DFT results

Compound & Symmetry & Case & Functional & Remark & Threshold defect concentration (lowering the lattice thermal conductivity at 300 K by 10%) [cm⁻³] & Threshold defect concentration (lowering the lattice thermal conductivity at 300 K by 50%) [cm⁻³] \\
\hline
carbon (C) & Fd-3m, #227 & substitutional Ca (Ca_C), charge state q = 0 & HSE06 (partly with r²SCAN force constants) + T-matrix and Boltzmann transport & the same calculation in r2SCAN missed its lab check; rough, as its electronic state depends on the k-points & 1.1e+18 & 1.5e+19 \\
monoclinic zirconia & P21/c, #14 & substitutional As impurity at the O site (As_O), O site with CN = 3, charge q = +5, As off-site after optimization, akin to a close interstitial–vacancy pair, carrier scattering excluded, directional avg. & r²SCAN + T-matrix and Boltzmann transport & this method missed its lab check on dopants that give free carriers; the defect's scattering is probably a little low; the host's anharmonic force constants fit less well than usual & 1.6e+19 & 2.4e+20 \\
β-silicon nitride & P63/m, #176 & substitutional B impurity at the Si site (B_Si), charge q = 0, spin moment 1 μB, orientationally averaged & r²SCAN + T-matrix and Boltzmann transport & this method missed its lab check; leaves out scattering by the defect's spin or reorientation; this method makes the pure crystal's conductivity far too high; a defect's relative effect may be much too large & 2.4e+19 & 4.4e+20 \\
tetragonal rutile tin dioxide & - & Cu interstitial (Cu_i), +2 charge state with 1 unpaired spin, without phonon-carrier scattering, isotropic average & HSE06 (partly with r²SCAN force constants) + T-matrix and Boltzmann transport & the same calculation in r2SCAN missed its lab check on dopants that give free carriers; the defect's scattering is probably a little low; leaves out scattering by the defect's spin or reorientation & 1.4e+19 & 2e+20 \\